First-principles data

hybrid DFT (HSE06) predicts that MgYSc2Zn4 [R-3m] has a bulk modulus of 66 GPa.

DFT-LDA gives an atomically thin sheet of NbV3Te8 [R-3m] (1 layer thick) a density of states within about 0.2 eV of the Fermi level of 0.610 states/eV per atom, a spin polarisation near the Fermi level of 15.02 % and a largest spin moment on one atom of 1.009 μB.